BaS3Sr2 [Immm, orthorhombic] / DD-PBE0+SOC / calculated largest spacing between adjacent energy levels near the Fermi level 3.834 eV / calculated E_gap (HOMO-LUMO) 3.834 eV
H6MnNaRb2 [P-3m1, trigonal], (11-20)-oriented surface, 11.9 Å thick / TASK / net magnetic moment μ 0.40 μB per atom
Br5InK4 [I4/m, tetragonal], (001)-oriented surface, 13.1 Å thick / HISS (remark: doubtful: it includes the strain energy of another functional's geometry) / surface formation energy 0.10 J/m2
Co7V3 [C2/m, monoclinic] / MEAM (force field) / minimum optical phonon frequency ω_min at the Γ point (imaginary modes negative) 98.67 cm⁻¹
FeSi-type GaPd, Al_Ga center, 1 out of 16 / r²SCAN / unit cell dimension a 4.901 Å / average distance from the impurity site to the 13 nearest atoms 2.803 Å / per-atom volume change ΔV/V0 -0.180 %
A15 Fe [Pm-3n, cubic], (001)-oriented surface, 7.2 Å thick / GGA-PBEsol / net magnetic moment μ 2.37 μB per atom
H2PdRb2 [I4/mmm, tetragonal] / GGA-PBEsol / atomic volume 22.8 Å3/atom
Ta4Nb2C5 [C2/m], (110) surface, 4.5 Å film / r2SCAN+SOC (remark: doubtful: it includes the strain energy of another functional's geometry) / surface formation energy 3.02 J/m2